DFT results

r²SCAN+rVV10 with HSE06 band edges run on TiAl(110) [P4/mmm]/AgBr(100) [Fm3̄m] (remark: this method failed a lab check: a barrier's change between two metals on one substrate) finished: electron injection barrier = -0.04 eV, hole injection barrier = 1.98 eV
r²SCAN+rVV10 run on Fm-3m ZrO2(110) on Im-3m W(110) (remark: this method missed its lab check) finished: bulk static dielectric constant of the film material along the film normal = 37.8, optical dielectric constant of the film's bulk crystal along the film normal = 5.33